When the etch step (*Si)(*SiH)2Si• + SF4(g) → (*Si)(*SiH)2SiF + SF3(g) (the dangling bond taking F from SF4) on H-terminated Si(110) (one H per surface Si atom) (in-plane cell area of 1.25 nm²) is calculated with HSE06-D3(BJ)//r2SCAN+rVV10 (remark: a structure isn't fully relaxed; its k-points omit Γ, so the gap may be too wide), the theoretical gap of the thin slab with its surface states (after the step, with any gaseous product gone) is 2.51 eV, the highest occupied level of the slab (after the step, with any gaseous product gone, relative to vacuum) is -5.69 eV and the lowest unoccupied level of the slab (after the step, with any gaseous product gone, relative to vacuum) is -3.18 eV.

When the reaction GeH3* → GeH2* + H* (decomposition of an adsorbed fragment; the group's H moves to a surface Ge atom that is three or more bonds from its site) at the two atoms of one dimer (Ge-GeH3 and Ge-H) on otherwise clean Ge(001)-2×1 at ε∥ = −1.5% (surface supercell of 2.48 nm²) is calculated with r2SCAN+rVV10 (remark: not checked against measurements), the reaction energy is 0.53 eV and the reaction energy (to the product, at the best site found) is -0.46 eV.

When C on Si's site next to interstitial H in zinc-blende SiGe (F-43m) (an ordered alloy, charge 0, C3v symmetry, atom: the defect's H, with 1 C as neighbours) is calculated with r2SCAN, the single-atom (Einstein) wavenumber (stiffest axis, with all other atoms held) is 2611 cm-1, the single-atom (Einstein) wavenumber (middle axis, with all other atoms held) is 915 cm-1 and the single-atom (Einstein) wavenumber (softest axis, with all other atoms held) is 915 cm-1.

We ran r2SCAN + harmonic transition-state theory on an O vacancy near the interface of amorphous HfO2 on amorphous SiO2 (model 2) (1.2 Å into the amorphous SiO2 from interface 1, total charge 0, reaction: Si-Si + H2O → Si-OH + H-Si) (remark: one path at one site in one model; only H's modes are counted; no tunnelling; not checked against measurements) and found that its kinetic isotope effect on the forward rate, hydrogen over deuterium (at 125 °C) is 4.2, its kinetic isotope effect on the forward rate, hydrogen over deuterium (at 400 °C) is 2.5, its kinetic isotope effect on the reverse rate, hydrogen over deuterium (at 125 °C) is 2.2 and its kinetic isotope effect on the reverse rate, hydrogen over deuterium (at 400 °C) is 1.7.

We ran r2SCAN on an extra C atom in amorphous Ti47N33O20 (in one cell, at the most stable site, with nearby atoms Ti 2.04, Ti 2.08, Ti 2.11, Ti 2.13, Ti 2.18, Ti 2.29 Å away, without zero-point energy) (remark: not checked against measurements; a site's energy may be too low, if the glass itself settled; a most stable site has a host atom moved to another place, and a lower one may have been missed; a learned potential made the glass) and found that its solution energy at the most stable site (per atom, from diamond) is -1.18 eV.

We ran r2SCAN on an O atom (bonded to 1 In and 3 Zn; 3.78 Å from the defect) at an O vacancy (charge +2; the missing O was bonded to 4 Zn; nearest metals Zn at 2.0 Å, Zn at 2.1 Å, Zn at 2.3 Å, Zn at 2.5 Å and Zn at 3.5 Å) in a-In-Zn-O (cation ratio In:Zn = 1:2) (remark: not checked against measurements; a learned potential made the glass; includes a lasting rearrangement of the glass; without the cell's charged background, about 0.2 eV higher per unit of positive charge; with the core hole its sign may differ) and found that its initial-state O 1s binding-energy shift (relative to its element's mean in the defect-free film) is -0.23 eV and its initial-state O 1s binding-energy shift (relative to the same atom without the defect) is -0.11 eV.

We ran HSE06 on C on Si's site near the interface of SiO2 on the polar faces of 4H-SiC (model 3) (0.8 Å into the 4H-SiC from interface 1, the Si face, (0001), of 4H-SiC against SiO2, at a site bonded to 3 C + 1 O) (remark: one site in one model; one charge is only metastable; this method missed its lab check) and found that its transition level above valence band of 4H-SiC (+1/0) is -0.08 eV, its transition level below conduction band of 4H-SiC (+1/0) is 3.22 eV, its transition level above valence band of amorphous SiO2 (+1/0) is 2.43 eV and its transition level below conduction band of amorphous SiO2 (+1/0) is 5.04 eV.

When the gas-phase protolysis Pt(CH3)(cod)Cl + HCl → Pt(cod)Cl2 + CH4 (cod: 1,5-cyclooctadiene) is calculated with ωB97M-V//ωB97X-D3(BJ) (remark: this method missed its lab check on transition metals' reaction enthalpies), the reaction enthalpy at 298 K is -86.0 kJ/mol, the Gibbs energy of reaction at 100 °C and 1 bar is -80.5 kJ/mol, the Gibbs energy of reaction at 200 °C and 1 bar is -78.9 kJ/mol, the Gibbs energy of reaction at 300 °C and 1 bar is -77.0 kJ/mol and the Gibbs energy of reaction at 400 °C and 1 bar is -75.0 kJ/mol.